Simulation summary

ordered Mg0.5Cd0.5S (P3m1, No. 156)
functional: DFT-HSE06
calculated minimum direct energy gap: 2.44 eV

RbBaBi (11-21) (P-62m, No. 189)
functional: DFT-r2SCAN
remark: may be polar
surface formation energy: 0.39 J m⁻²

KDyS2 (R-3m, No. 166)
functional: DFT-r2SCAN
E_form: -2.19 eV per atom

BaCa2Te3 (P-3m1, No. 164)
functional: r2SCAN with the gap of HSE06, with independent particles
optical constant k of the film at 532 nm: 0.00
real part of the film's complex refractive index at 532 nm: 2.64